ScNbSi (space group P4/nmm), neutral Nb vacancy, 24-atom cell, from the pure elements by PET-MAD-S 1.6 (machine-learned potential) -> formation energy 2.14 eV
Ga7P6As (space group R3m), Zn substituting for Ga (site 6 of 7), 1 in 21 by hybrid DFT (HSE06) -> calculated widest band gap in the vicinity of the Fermi level 1.926 eV, calculated energy gap between occupied and unoccupied states 0.000 eV
tetragonal Nb₅WMn₄ (space group #123), (110) slab, 4.3 Å thick film by hybrid DFT (HSE06) -> density of states N(E) averaged over approximately E_F ± 0.2 eV 0.826 states/eV per atom
Ag3In (space group Pmmn), (100) surface, 4.7 Å film by DFT (LDA) -> density of states N(E) averaged over approximately E_F ± 0.2 eV 0.446 states/eV per atom